LDA predicts that α-PbO2-type TiO2 with 2 Zn for Ti and 4 Ta for Ti in 12 formula units (lowest arrangement found, stress-free) (remark: the same calculation in r2SCAN+rVV10 missed its lab check; these methods wrongly put other TiO2 phases below rutile; the α-PbO2-type cell's phonons weren't tested) has a total-energy difference (this phase minus rutile) of -20.7 meV per formula unit.